First-principles data

GGA-PBE gives FePt2Ni9 in P4/mmm (uniaxial [001] strain of +2%, laterally clamped) an average distance from each atom to its closest neighbor of 2.539 Å, a shortest center-to-vertex distance in the Ni coordination polyhedron of 2.516 Å and a maximum distance from Ni to its first-shell neighbors of 2.641 Å. r2SCAN meta-GGA gives InAl2Sb3 in P1 (+3% uniaxial strain along [001]) an electron effective mass of 0.16 mₑ.